| Compound | Symmetry | Case | Method | Remark | Result |
|---|---|---|---|---|---|
| Hf4AuC2P | P-6m2 | - | PET-OMAD-S (machine-learned potential) | without LO-TO splitting | ω_max(Γ) 545 cm^-1 |
| B₂Co₅P | Fmmm | Fe_{Co} center (4-fold site), site fraction 1/20 | PBEsol+DMFT | - | largest screened d-shell local moment in the paramagnetic phase 1.548 Bohr magnetons; largest instantaneous d-electron local moment 2.187 Bohr magnetons |
| MgCdTe2 | Pmn21 | (110) surface, 11.9 Å film | MS2 | - | ionisation energy 5.72 eV |
| PbSe₂Sn | R3̄m | (112̄0) slab, t_film = 8.5 Å | optB88-vdW | doubtful: it includes the strain energy of another functional's geometry | surface energy σ 0.38 J/m2 |
| Cu₂GeS₃ | Fdd2 | (0 1 0) slab, t_film = 16.7 Å | HSE12s | - | ionisation energy 5.92 eV |
| As₂GaIn₂Sb | I4̄m2 | - | optB86b-vdW | doubtful: it includes the strain energy of another functional's geometry | ΔH_f -0.13 eV/atom |
| Br₆NaRb₂Sc | I4/m | Hᵢ× center, 30-atom supercell, elemental reference states | DFT (PBEsol) | - | energy of formation 2.25 eV |
| Ga₈N₇P | Cm | V_{N}× center (site 3 of 5), supercell size: 32 atoms | HSE06 hybrid DFT | - | calculated largest gap near E_F 0.856 eV; calculated energy gap between occupied and unoccupied states 0.000 eV |
| NbCr2Se6 | C2/m | neutral B interstitial, 27-atom cell, from the pure elements | PET-OMat-S (machine-learned potential) | doubtful: it includes the strain energy of another functional's geometry | energy of formation 1.02 eV |
| CuPdSr₃ | - | (010)-cut slab, ~8 Å thick, indexed on the ordered crystal's axes | optB88-vdW | - | calculated bandgap 0.00 eV |
| CaScSe₂ | P4/nmm | V_{Se}× center (next to 5 Ca and 1 Sc), supercell size: 32 atoms | r2SCAN meta-GGA | - | mean radial displacement of the defect's first coordination shell (positive outward) -0.029 angstrom; maximum host-atom displacement Δr_max 0.073 angstrom |
| ZrS2I2 | P-1 | sheet, 2 layers | HSE06+D3 | - | cleavage energy E_cl 0.16 J/m2 |